## otherwise H-terminated Si(001)-(2×1) with rebonded SB steps, reaction SiH3Cl(g) → SiH3* + Cl* (dissociative adsorption) at the two atoms of the upper terrace's last dimer (bare Si and bare Si), in-plane supercell area 4.73 nm²
HSE06-D3(BJ)//r2SCAN+rVV10 results
remark: not checked against measurements
reactant adsorption energy (negative if bound): -0.40 eV
energy change on going from the separated reactants to the product: -2.45 eV

## Mo(110) (bare) versus the hydroxylated monoclinic ZrO2(-111) surface (4.5 bridging OH groups per nm²), initial uptake of MoO2Cl2 after the inhibitor butanal (100 Pa; a layer with a one-molecule gap in each cell wherever it stays), gas-phase precursor at a pressure of 10 Pa
transition-state theory on rev-vdW-DF2//r2SCAN+rVV10 (no better than guessing on published processes) results
remark: this method missed its lab check on sticking probabilities; first steps on ideal surfaces, not a film's selectivity; the limits are for a further step that takes 1 s or no time; this approach missed its lab check on selectivity; uptake on Mo(110) is rough; uptake on ZrO2 is rough
lower limit of log10 r_uptake(Mo(110)) − log10 r_uptake(ZrO2) at 550 °C: -1.9
upper bound on log10 of the uptake-rate ratio, Mo(110) to ZrO2, at 550 °C: 0.0

## regular Si-Si bond with added F near the SiO2/Si(001) interface (model 3), at a depth of 1.6 Å in the Si from interface 1
HSE results
remark: one site in one model; the passivant doesn't stay bonded at the defect; the defect moves or rebonds away from this site
total spin magnetisation in charge state 0: 1 μ_B
shortest bond distance from the F atom, to a neighbouring Si, charge state 0: 1.592 Å
net atomic charge on the F atom from IAO population analysis, charge state 0: -0.54 e
max. Hirshfeld spin per atom (Si, q = 0): 0.54 μ_B

## one F-for-Si substitution 3.1 Å deep in PtSi(011) with Si termination, lattice parameters b < a < c
BEEF-vdW on rescaled rev-vdW-DF2 geometries results
remark: the same calculation in rev-vdW-DF2 missed its lab check on pure metals
ΔE for host + HF(g) → host with F replacing one Si + ½ H2(g) + Si(s): 2.14 eV
segregation energy relative to the equivalent site 5.1 Å below the surface (negative if this site is favored): 0.02 eV